DFT results

In4BSb5 [#8], neutral O_i defect, 30-atom supercell, elemental reference states; LDA (remark: doubtful: it includes the strain energy of another functional's geometry); formation energy: -3.41 eV
Cu2SiSe4 [I-42m], neutral Cu-on-Si antisite, 35-atom cell, from the pure elements; SevenNet-0 (machine-learned potential); formation energy: 2.00 eV
Mg7Au2In [I4/mmm], neutral In vacancy, 50-atom cell, from the pure elements; PET-OMat-S (machine-learned potential); formation energy: 1.34 eV
Sn3Ge5 [Pmm2], neutral Ge vacancy (site 3 of 3), 32-atom cell, Sn-rich; PET-MAD-S 1.6 (machine-learned potential); formation energy: 1.30 eV
ordered Ba0.25Sr0.75S [#123], neutral V_S defect (next to 6 Sr), 32-atom supercell, elemental reference states; r2SCAN+rVV10; formation energy: 5.53 eV
Ni7Zn intermetallic [#225], neutral V_Ni defect (next to 10 Ni and 2 Zn), supercell size: 32 atoms, chemical potential limit: Ni-rich; PBEsol; formation energy: 1.60 eV
CoNi2Cu3Al6 intermetallic [#65], neutral Ni_Cu defect (next to 8 Al, 3 Cu and 3 Ni), 24-atom supercell, elemental reference states; HSE06 (remark: doubtful: it includes the strain energy of another functional's geometry); formation energy: -0.99 eV
MgPt6Sn intermetallic [#123], neutral V_Sn defect, 32-atom supercell, elemental reference states; PBEsol; formation energy: 2.97 eV
Pd2Ag5 [C2/m], neutral Pd vacancy, 28-atom cell, Ag-rich; r2SCAN+SOC (remark: doubtful: it includes the strain energy of another functional's geometry); formation energy: 0.77 eV
Ti4InSnC2 [P-6m2], neutral Sn vacancy, 32-atom cell, from the pure elements; LAK (remark: doubtful: it includes the strain energy of another functional's geometry); formation energy: 1.26 eV
Ca2Zn7Ga intermetallic [#115], neutral Ga_i defect, 30-atom supercell, elemental reference states; PBEsol (remark: doubtful); formation energy: 1.28 eV
yttrium platinum silicide Y2PtSi3 [#69], neutral V_Y defect (next to 4 Pt and 8 Si), 24-atom supercell, elemental reference states; r2SCAN+SOC (remark: doubtful: it includes the strain energy of another functional's geometry); formation energy: 4.41 eV